First-principles data

DFT-r2SCAN predicts that the 10 O atoms (those within 4 Å of the defect) at interstitial H (charge -1; as H on metal; nearest metals In at 1.9 Å, Zn at 2.1 Å, Ga at 2.1 Å, Zn at 2.3 Å and In at 3.1 Å) in am-InGaZnO4 (remark: not checked against measurements; a learned potential made the glass; usually not the lowest form at this charge; without the cell's charged background, about 0.2 eV higher per unit of positive charge) has a mean initial-state O 1s binding-energy shift (relative to the same atoms without the defect) of -0.17 eV. DFT-r2SCAN predicts that C on N's site next to a vacancy of N in β-Si3N4 [P63/m] (charge +2, on the N site with 3 Si at 1.73 Å and the N site with 3 Si at 1.73 to 1.74 Å) has a Bader charge of Si (one atom 1.5 Å from the defect's centre) of 2.81 e, a Bader charge of Si (one atom 2.6 Å from the defect's centre) of 2.96 e, a Bader charge of N (mean over 2 atoms 2.6 Å from the defect's centre) of -2.32 e, a Bader charge of Si (mean over 2 atoms 2.7 Å from the defect's centre) of 3.03 e, a Bader charge of N (mean over 2 atoms 2.8 Å from the defect's centre) of -2.30 e and a Bader charge of N (mean over 2 atoms 3.1 Å from the defect's centre) of -2.31 e. PBEsol (partly with r2SCAN force constants) + T-matrix and Boltzmann transport predicts that B on Be's site in wurtzite BeO [P63mc] (charge +1, no free-carrier scattering, averaged over directions) (remark: the same calculation in r2SCAN missed its lab check on dopants that give free carriers; the defect's scattering is probably a little low) has a lattice thermal conductivity at 300 K (1e17 defects/cm³) of 371 W/(m K), a lattice thermal conductivity at 300 K (1e18 defects/cm³) of 369 W/(m K), a lattice thermal conductivity at 300 K (1e19 defects/cm³) of 354 W/(m K), a lattice thermal conductivity at 300 K (1e20 defects/cm³) of 273 W/(m K) and a lattice thermal conductivity at 300 K (1e21 defects/cm³) of 148 W/(m K). DFT-r2SCAN gives H-doped Σ11 (113)[1-10] symmetric tilt grain boundary in fcc Ir (solute coverage of one atom per 0.86 nm²) (remark: this method missed its lab check) a segregation energy from an interstitial site in bulk Ir (negative if bound) (most stable site) of -0.43 eV. r2SCAN+rVV10 predicts that MoCl5 adsorbed on a full inhibitor layer of trimethylamine (bound by NMe3 → C3H8N* + ½ H2; 3.4 per nm²) on bare W(110) surface (slab cell with a surface area of 1.48 nm²) has a shortest distance from the molecule's Cl to the surface's W of 2.43 Å, a shortest distance from the molecule's Mo to the surface's W of 2.73 Å, a height of the precursor's Mo above the undisturbed layer's top heavy atom of -0.8 Å and a net Bader charge of the adsorbed molecule of -2.03 e. transition-state theory on ωB97M-V//PBE0-D3(BJ) predicts that the gas-phase reaction InMe3 + H2S → InMe2(SH) + CH4 (remark: not checked against measurements; the barrier from the reactants' complex may be much higher) has a log10 of the rate per molecule in s⁻¹ under 100 Pa of the co-reactant (200 °C) of -2.5, a log10 of the rate per molecule in s⁻¹ under 100 Pa of the co-reactant (300 °C) of -1.6 and a log10 of the rate per molecule in s⁻¹ under 100 Pa of the co-reactant (400 °C) of -0.9. r2SCAN on r2SCAN+rVV10 geometries predicts that a C atom (in C6H18N3Si; bonded to 3 H and N; one of 6 alike) of reacted SiH(NMe2)3 (split into C6H18N3Si (on Al and Ni) and H (on Ni)) on clean NiAl(110) (surface concentration Γ = 1.08 nm⁻²) (remark: other products may be lower) has a Bader charge of C (ground state) of 0.26 e and a range of the initial-state C 1s shifts over the like atoms (highest less lowest) of 0.49 eV. ωB97M(2)//PBE0-D3(BJ) predicts that the gas-phase reaction InMe2(OiPr) + HF → InMeF(OiPr) + CH4 (remark: not checked against measurements) has a reaction enthalpy at 298 K of -96.5 kJ/mol. ωB97M-V/SMD//B3LYP-D4 predicts that the Si(NH2)3-NHSi(OH)3 + H3O⁺ acid hydrolysis reaction in water (Si–N cleavage, silicon nitride cluster model) (associative pathway, 3 additional explicit waters, etchant concentration 1 mol/L) (remark: this method missed its lab check; the change with temperature is unreliable; probably overstates the barrier, as another protonated group would leave first; ωB97M-V's Si-N barriers are far below those from measured etch rates) has a Gibbs energy barrier at 80 °C (largest rise from the reactants or any minimum reached first) of 71.4 kJ/mol, a log10 of the Eyring rate per bond in s⁻¹ (80 °C, 1 mol/L of etchant) of 2.3, a Gibbs energy barrier at 160 °C (largest rise from the reactants or any minimum reached first) of 73.5 kJ/mol and a log10 of the Eyring rate per bond in s⁻¹ (160 °C, 1 mol/L of etchant) of 4.1. RPBE ΔSCF on r2SCAN+rVV10 geometries predicts that a surface Ti atom (bonded to 5 N, and to F of the adsorbate; 0.2 Å above the adsorbate-free surface's top heavy atom) beside the adsorbed product of the step MoF6 → MoF5* + F* on clean TiN(100) (surface concentration Γ = 0.86 nm⁻²) (remark: its lab check passed, but had no case like this; the program warned about the relaxation's electronic state; may be in another magnetic state; the product may have lower forms; may include a change of magnetic state) has a core-level Ti 2p3/2 binding-energy shift (relative to the substrate's own line) of 0.28 eV. r2SCAN+rVV10 gives the reaction [C4H10O3P]* + Ru(tmm)(CO)3 → [C4H10O3P]Ru(tmm)(CO)2* + CO (Ru(tmm)(CO)3 = tricarbonyl(trimethylenemethane)ruthenium) at a full inhibitor layer of butylphosphonic acid (bound by BuPO3H2 + OH* → PC4H10O3* + H2O; 1.4 per nm²), less one molecule per cell, on a-WO3 with 4.1 OH/nm² (W native oxide model) (slab cell with a surface area of 1.46 nm²) (remark: an unconfirmed saddle; one patch of a glass that a learned potential made) a Bader charge of the reacting O atom at the transition state of -1.52 e, a Bader charge of the reacting Ru atom at the transition state of 0.88 e and a Bader charge of the reacting C atom at the transition state of 1.11 e. r2SCAN on r2SCAN+rVV10 geometries gives an interstitial Li at the 180° domain wall on (010) in polar orthorhombic (Pca21) Hf0.5Zr0.5O2 (tetragonal distortion in antiphase across a Pbca-like boundary, polar layers not offset, cation planes alternating along the c axis, net charge +1, defect at nonpolar parent coordinates (0, 0, 0.5), 53 Å² of boundary per defect, boundary motion with O traversing the cation plane) (remark: not checked against measurements; uncorrected for its images' field, which can attract the wall) a barrier for the wall to step through the defect (easier direction) of 0.775 eV, a barrier for the wall to step through the defect (harder direction) of 0.807 eV, a highest overall climb for the wall to pass the defect (easier direction) of 0.927 eV and a highest overall climb for the wall to pass the defect (harder direction) of 0.927 eV.